Calculated properties

## clean (100) surface of TiN, reaction Ru(tmm)(CO)3 → Ru(tmm)(CO)2* + CO* (Ru(tmm)(CO)3 = tricarbonyl(trimethylenemethane)ruthenium) at a full inhibitor layer of pyridine (bound by pyridine → C5H4N* + ½ H2; 4.5 per nm²), at a gas pressure of 10 Pa, in a 1.78 nm² simulation cell
transition-state theory on rev-vdW-DF2//r2SCAN+rVV10 results
remark: not checked against measurements; a by-product's leaving isn't counted; an unconfirmed saddle; its electronic state is in doubt; the product can fall back, so it assumes a further step that takes 1 s; the top may be a constrained point on the way into the layer; with estimated vibrations
base-10 logarithm of the per-site net rate in s⁻¹ at 150 °C, assuming no competing reactions: -26.7
base-10 logarithm of the per-site net rate in s⁻¹ at 250 °C, assuming no competing reactions: -24.2
base-10 logarithm of the per-site net rate in s⁻¹ at 350 °C, assuming no competing reactions: -22.5

## SiOCH model surface of methylated a-SiO2 (2.8 Si-CH3/nm², 1.4 OH/nm²), reaction O-H* + Ru(EtCp)2 → O-Ru(EtCp)* + EtCpH (Ru(EtCp)2 = bis(ethylcyclopentadienyl)ruthenium) at a full inhibitor layer of butyltrihydroxysilane (bound by Si(nBu)(OH)3 → SiC4H11O3* + H*; 2.8 per nm²), less one molecule per cell,, at a gas pressure of 10 Pa, in a 1.45 nm² simulation cell
transition-state theory on r2SCAN+rVV10 results
remark: not checked against measurements; one patch of a glass that a learned potential made; the slab may have a lower form; with estimated vibrations
base-10 logarithm of the per-site net rate in s⁻¹ at 150 °C, assuming no competing reactions: -22.6
base-10 logarithm of the per-site net rate in s⁻¹ at 250 °C, assuming no competing reactions: -18.5
base-10 logarithm of the per-site net rate in s⁻¹ at 350 °C, assuming no competing reactions: -15.7

## clean W(110), reaction [C2H3O2]* + HfCp2Me2 → Me* + [C2H3O2]Hf(C5H5)2Me* (HfCp2Me2 = bis(cyclopentadienyl)dimethylhafnium) at a full inhibitor layer of acetic acid (bound by AcOH → C2H3O2* + ½ H2; 7.4 per nm²), at a gas pressure of 10 Pa, in a 1.48 nm² simulation cell
transition-state theory on rev-vdW-DF2//r2SCAN+rVV10 results
remark: not checked against measurements; from a constrained structure, not a true saddle; the final products' energy is unknown; with estimated vibrations
base-10 logarithm of the per-site net rate in s⁻¹ at 150 °C, assuming no competing reactions: -85.7
base-10 logarithm of the per-site net rate in s⁻¹ at 250 °C, assuming no competing reactions: -70.1
base-10 logarithm of the per-site net rate in s⁻¹ at 350 °C, assuming no competing reactions: -59.5

## amorphous HfO2 with 6.7 OH per nm², reaction C4H10N* + H2O → BuNH2 + OH* at a full inhibitor layer of butylamine (bound by BuNH2 + OH* → C4H10N* + H2O; 4.2 per nm²), 1.19 nm² cell, gas at 10 Pa
transition-state theory on ωB97M-V//r2SCAN+rVV10 results
remark: r2SCAN+rVV10 missed its lab check on layers' densities and losses; a higher saddle may lie on the way; a lower path may exist; an unconfirmed saddle; one patch of a glass that a learned potential made; with estimated vibrations
base-10 logarithm of the per-site net rate in s⁻¹ at 150 °C, assuming no competing reactions: -1.4
base-10 logarithm of the per-site net rate in s⁻¹ at 250 °C, assuming no competing reactions: -0.5
base-10 logarithm of the per-site net rate in s⁻¹ at 350 °C, assuming no competing reactions: 0.1
base-10 logarithm of the per-site net rate in s⁻¹ at 450 °C, assuming no competing reactions: 0.6

## amorphous Si3N4 film surface with NH2 and NH site densities of 4.3 and 4.3 nm⁻², respectively, reaction [C2H3O2]* + RuCpEt(CO)2 → [C2H3O2]Ru(C5H5)Et(CO)* + CO (RuCpEt(CO)2 = dicarbonyl(cyclopentadienyl)(ethyl)ruthenium) at a full inhibitor layer of acetic acid (bound by AcOH + NH2* → C2H3O2* + NH3; 4.3 per nm²), at a gas pressure of 10 Pa, in a 1.16 nm² simulation cell
transition-state theory on optB88-vdW//r2SCAN+rVV10 results
remark: not checked against measurements; from a constrained structure, not a true saddle; its edge-sharing tetrahedra may be unusually reactive; one patch of a glass that a learned potential made; the separated products may be too high; the slab has a lower form; with estimated vibrations
base-10 logarithm of the per-site net rate in s⁻¹ at 150 °C, assuming no competing reactions: -18.2
base-10 logarithm of the per-site net rate in s⁻¹ at 250 °C, assuming no competing reactions: -15.4
base-10 logarithm of the per-site net rate in s⁻¹ at 350 °C, assuming no competing reactions: -13.5

## amorphous Al2O3 film surface with an areal OH density of 7.2/nm², reaction [C6H6N]* + W(CO)6 → [C6H6N]W(CO)5* + CO at a full inhibitor layer of aniline (bound by aniline + OH* → C6H6N* + H2O; 4.5 per nm²), at a gas pressure of 10 Pa, in a 1.11 nm² simulation cell
transition-state theory on r2SCAN+rVV10 results
remark: not checked against measurements; a structure isn't fully relaxed; from a constrained structure, not a true saddle; one patch of a glass that a learned potential made; the final products' energy is unknown; the slab has a lower form; with estimated vibrations
base-10 logarithm of the per-site net rate in s⁻¹ at 150 °C, assuming no competing reactions: -54.8
base-10 logarithm of the per-site net rate in s⁻¹ at 250 °C, assuming no competing reactions: -44.5
base-10 logarithm of the per-site net rate in s⁻¹ at 350 °C, assuming no competing reactions: -37.4

## clean Ru(0001), reaction [C2H3O2]* + Ru(EtCp)2 → EtCp* + [C2H3O2]Ru(EtCp)* (Ru(EtCp)2 = bis(ethylcyclopentadienyl)ruthenium) at a full inhibitor layer of acetic acid (bound by AcOH → C2H3O2* + ½ H2; 7.6 per nm²), at a gas pressure of 10 Pa, in a 1.57 nm² simulation cell
transition-state theory on r2SCAN+rVV10 results
remark: not checked against measurements; from a constrained structure, not a true saddle; the final products' energy is unknown; with estimated vibrations
base-10 logarithm of the per-site net rate in s⁻¹ at 150 °C, assuming no competing reactions: -90.7
base-10 logarithm of the per-site net rate in s⁻¹ at 250 °C, assuming no competing reactions: -73.7
base-10 logarithm of the per-site net rate in s⁻¹ at 350 °C, assuming no competing reactions: -62.0

## bare Mo(110), reaction Mo(PhEt)2 → C16H19Mo* + H* (by C-H scission; Mo(PhEt)2 = bis(ethylbenzene)molybdenum) at a full inhibitor layer of acetylacetone (enol) (bound by Hacac → C5H7O2* + ½ H2; 3.3 per nm²), less one molecule per cell,, 1.54 nm² cell, gas at 10 Pa
transition-state theory on optB88-vdW//r2SCAN+rVV10 results
remark: not checked against measurements; assumes that the H is carried off; with estimated vibrations
base-10 logarithm of the per-site net rate in s⁻¹ at 150 °C, assuming no competing reactions: 1.5
base-10 logarithm of the per-site net rate in s⁻¹ at 250 °C, assuming no competing reactions: 0.8
base-10 logarithm of the per-site net rate in s⁻¹ at 350 °C, assuming no competing reactions: 0.3

## amorphous Ta2O5 film surface with an areal OH density of 4.7/nm², reaction O-H* + HfCp2Me2 → O-Hf(C5H5)2Me* + CH4 (HfCp2Me2 = bis(cyclopentadienyl)dimethylhafnium), at a gas pressure of 10 Pa, in a 1.27 nm² simulation cell
transition-state theory on optB88-vdW//r2SCAN+rVV10 results
remark: r2SCAN+rVV10 missed its lab check on sticking probabilities; one patch of a glass that a learned potential made; the saddle covers only part of the step; the slab has a lower form
base-10 logarithm of the per-site net rate in s⁻¹ at 150 °C, assuming no competing reactions: 4.1
base-10 logarithm of the per-site net rate in s⁻¹ at 250 °C, assuming no competing reactions: 4.1
base-10 logarithm of the per-site net rate in s⁻¹ at 350 °C, assuming no competing reactions: 4.1
base-10 logarithm of the per-site net rate in s⁻¹ at 450 °C, assuming no competing reactions: 4.0

## Cl-passivated Si(100)-2×1 with each dimer atom bonded to one Cl, reaction HfCl4 → HfCl3* + Cl* (opening one of the surface's Si-Si bonds), at a gas pressure of 10 Pa, in a 1.18 nm² simulation cell
transition-state theory on HSE06-D3(BJ)//r2SCAN+rVV10 results
remark: r2SCAN+rVV10 missed its lab check on sticking probabilities; a higher saddle may lie on the way; a lower path may exist; the product can fall back, so it assumes a further step that takes 1 s; the saddle covers only part of the step; with estimated vibrations
base-10 logarithm of the per-site net rate in s⁻¹ at 150 °C, assuming no competing reactions: -33.2
base-10 logarithm of the per-site net rate in s⁻¹ at 250 °C, assuming no competing reactions: -29.2
base-10 logarithm of the per-site net rate in s⁻¹ at 350 °C, assuming no competing reactions: -26.5
base-10 logarithm of the per-site net rate in s⁻¹ at 450 °C, assuming no competing reactions: -24.5